Simulation summary

Calculations on In2GaAlSb4 (Amm2) (+0.5% biaxial strain in the (001) plane) with MACE-MPA-0 (machine-learned potential) yield a lowest optical-branch frequency at the BZ center (negative for an imaginary mode) of 35.83 cm-1.
Calculations on rhombohedral Ti7Cr6 (R-3m, No. 166) with SevenNet-l3i5 (machine-learned potential) yield a bulk elastic modulus of 165 GPa.